Calculated properties

lapieite (CuNiSbS₃)
functional: r²SCAN
remark: without LO-TO splitting
highest optical phonon frequency at Γ: 362 cm-1

wurtzite BP
functional: r²SCAN
average linear CTE at 1000 K: 5.9 ×10⁻⁶ K⁻¹
average linear CTE at 1300 K: 6.0 ×10⁻⁶ K⁻¹

PrOI [P4/nmm, No. 129], evaluated at temperature T = 300 K
functional: r2SCAN+rVV10
intragrain lattice thermal conductivity along a for a grain size of 100 nm: 6.5 W/mK
b-axis κph within one 100 nm crystallite: 6.5 W/mK
c-axis lattice thermal conductivity of a single 100 nm grain: 0.74 W/mK

BaNiC2 [Amm2]
functional: r²SCAN
electronic part of the relative permittivity (εel): 11.4
ε0 − ε∞: 6.94
n: 3.38
n_max − n_min: 0.834
sub-bandgap reflectance: 0.295
high-frequency polarizability α∞: 11.7 Å³ per formula unit

SrZn₂N₂ [P-3m1, No. 164], conduction-band electrons
functional: HSE06 with spin–orbit coupling
Seebeck coefficient at 300 K and a carrier concentration of 1e+18 cm⁻³: -263 μV K⁻¹
Seebeck coefficient at 300 K and a carrier concentration of 1e+19 cm⁻³: -100 μV K⁻¹
Seebeck coefficient at 300 K and a carrier concentration of 1e+20 cm⁻³: -27 μV K⁻¹

Y₃In₃TiS₈ [R-3m, No. 166]
functional: r2SCAN+rVV10
298 K rms displacement ⟨u_c²⟩^(1/2) of sulfur atoms: 0.107 Å
√⟨u_⊥c²⟩ of S at 298 K: 0.095 Å

In₇RhGeO₈ [F-43m, No. 216]
functional: HSE
electronic part of the relative permittivity (εel): 6.14
n: 2.48
n_max − n_min: 0.000
sub-bandgap reflectance: 0.180
high-frequency polarizability α∞: 39.3 Å³ per formula unit

InSe2O5F [C2221]
functional: r²SCAN
heat capacity per unit mass at constant volume and 298 K: 0.469 J g⁻¹ K⁻¹